Computed values

## Mo$_2$O$_3$(PO$_4$)$_2$ in P2$_1$/m, #11
DFT (r2SCAN) results
formation energy: -2.2 eV per atom

## ScZrTi$_2$P$_2$ in I4mm, #107
DFT (r2SCAN) results
formation energy: -1.3 eV per atom

## Cs3NdNb2O8 in P-3m1
DFT (r2SCAN) results
formation energy: -2.8 eV per atom

## CsNaBa$_2$I$_6$ in R3, #146
r²SCAN+rVV10 results
formation energy: -1.8 eV per atom

## TaPd$_6$Cu in P4/mmm, #123
DFT (r2SCAN) results
formation energy: -0.3 eV per atom

## Na$_2$HPO$_3$ in P2$_1$/c, #14
DFT (r2SCAN) results
formation energy: -2.0 eV per atom
observed: Na2HPO3 (phase not stated): formation enthalpy = -338 kcal/mol, or -2.09 eV/atom (298 K)

## PtTe$_2$F in C2/m, #12
r²SCAN+rVV10 results
formation energy: -0.9 eV per atom

## Sc$_8$Ni$_2$Ir in C2/m, #12
DFT (r2SCAN) results
formation energy: -0.4 eV per atom

## Na$_2$Sr$_3$CeS$_6$ in C2/m, #12
r²SCAN+rVV10 results
formation energy: -2.1 eV per atom

## Zr$_3$ZnC in Cmmm, #65
DFT (r2SCAN) results
formation energy: -0.5 eV per atom

## Cr$_2$FeN in Cmcm, #63
DFT (r2SCAN) results
formation energy: -0.2 eV per atom

## Sr$_2$RhPuO$_6$ in P2$_1$/c, #14
DFT (r2SCAN) results
formation energy: -2.7 eV per atom

## Ca$_2$PtAu in P2$_1$/m, #11
DFT (r2SCAN) results
formation energy: -0.9 eV per atom

## Fe$_2$CuGa in I4/mmm, #139
DFT (r2SCAN) results
formation energy: -0.1 eV per atom

## MgPtPuO$_6$ in P-31c, #163
DFT (r2SCAN) results
formation energy: -2.0 eV per atom

## SrCd4O5 in I4/m
DFT (r2SCAN) results
formation energy: -1.6 eV per atom

## YSc$_2$Pd$_9$ in P4/mmm, #123
DFT (r2SCAN) results
formation energy: -0.9 eV per atom

## CrV$_4$S$_8$ in P6$_3$/mmc, #194
DFT (r2SCAN) results
formation energy: -1.1 eV per atom

## Hf$_2$Rh$_2$Cu$_2$InAl in P-4m2, #115
DFT (r2SCAN) results
formation energy: -0.6 eV per atom

## Mg2PdCu2 in R-3m
DFT (r2SCAN) results
formation energy: -0.3 eV per atom

## LaTbOs$_2$P$_2$O$_2$ in P4mm, #99
DFT (r2SCAN) results
formation energy: -2.1 eV per atom

## CuZnF5 in P21/c
DFT (r2SCAN) results
formation energy: -2.0 eV per atom

## CeMgZn$_2$ in Fm-3m, #225
DFT (r2SCAN) results
formation energy: -0.3 eV per atom

## C$_2$H$_2$F$_5$N$_3$S in P2$_1$/c, #14
r²SCAN+rVV10 results
formation energy: -0.8 eV per atom